First-principles data

diffusion of the pair of substitutional S and a vacancy on Si sites along the (101) twin boundary in C54 TiSi2, axes ordered a < b < c; RPBE (remark: not checked against measurements); segregation energy from the same defect in bulk TiSi2 (negative if bound) -1.17 eV